Simulation summary

When Fr3AlCl6 (space group P42/m) is calculated with r2SCAN+rVV10, the formation energy is -2.17 eV/atom.
We ran r²SCAN on Rh5B4 (space group P63/mmc) and found that its formation energy is -0.41 eV/atom.
When Ta2ReAl (space group Fm-3m) is calculated with r²SCAN, the formation energy is -0.16 eV/atom.
When Pb3TeO4I2 (space group Amm2) is calculated with r²SCAN, the formation energy is -1.14 eV/atom.
We ran r²SCAN on La2Fe2O3S2 (space group I4/mmm) and found that its formation energy is -2.33 eV/atom.
When Ca2BiVO6 (space group Cmc2_1) is calculated with r²SCAN, the formation energy is -2.70 eV/atom.
We ran r²SCAN on AcCdInO4 (space group P2_1/c) and found that its formation energy is -2.26 eV/atom.
We ran r2SCAN+rVV10 on AgSe2Cl6 (space group P-1) and found that its formation energy is -0.44 eV/atom.
We ran r²SCAN on AgCuSe (copper silver selenide) (space group Cmcm) and found that its formation energy is -0.11 eV/atom.
When ScMoB4 (space group Cmmm) is calculated with r²SCAN, the formation energy is -0.65 eV/atom.
When CaCoSi (space group P4/nmm) is calculated with r²SCAN, the formation energy is -0.48 eV/atom.
When LaGdRhTe3 (space group Cmcm) is calculated with r²SCAN, the formation energy is -1.37 eV/atom.
When PbMnO3 (space group P63mc) is calculated with r2SCAN+U, the formation energy is -1.61 eV/atom.
We ran r2SCANh on Sr2PbTiO6 (space group I4/m) and found that its formation energy is -2.66 eV/atom.
When LiCd4Bi3 (space group R-3m) is calculated with r²SCAN, the formation energy is -0.09 eV/atom.
When RbNa3Pd2C4 (space group P3m1) is calculated with r2SCAN+rVV10, the formation energy is 0.06 eV/atom.